Simulation summary

formula	system	theory	remark	result
bare, unpassivated (001) surface of the monoclinic polymorph of HfO2	F atom (bonded to C, and to Hf of the surface; one of 2 alike) of intact adsorbed CHF3, adsorbate coverage of 0.95 per nm²	r2SCAN+rVV10	the surface is metastable, as it has a lower form; a bond of the surface opens	fluorine–carbon bond length 1.35 Å; F(adsorbate)-Hf(surface) bond distance 2.60 Å; vertical position with respect to the top non-H surface atom prior to adsorption 1.2 Å
hydroxylated cubic bixbyite In2O3(111) (3.4 bridging OH/nm²)	F atom (in C5HF6O2; bonded to C; one of 6 alike) of reacted hexafluoroacetylacetone (enol) (split into C5HF6O2 (on In) and H (on O)), adsorbate coverage of 0.56 per nm²	r2SCAN+rVV10	other products may be lower	fluorine–carbon bond length 1.35 Å; vertical position with respect to the top non-H surface atom prior to adsorption 1.9 Å